compound  space group  functional  net magnetisation with non-collinear spins allowed [μB per formula unit]
FeMoO3  P63/mmc, #194  r2SCAN+U, by a search for non-collinear orders  0.00
LaMn2Si2  I4/mmm, #139  LDA, by a search for non-collinear orders  3.12